Calculations on FeMnP<sub>4</sub>W<sub>2</sub> (space group P-3m1) (1:1 superlattice) with r²SCAN yield a density of states within about 0.4 eV of the Fermi level of 0.423 states/eV per atom, a spin polarisation near the Fermi level of -38.40 % and a largest spin moment on one atom of 2.612 μB.

When SiC (F-43m) is measured, a = 4.36 Å (3C, 300 K) and the density is 3.2 g/cm³ (3C, 300 K). Calculations on 3C-SiC (space group F-43m) with HSE06 yield a lattice constant a of 4.349 Å, a density of 3.238 g/cm³, a mean distance to the nearest neighbour of 1.883 Å and a mean distance from Si to its 4 nearest neighbours of 1.883 Å.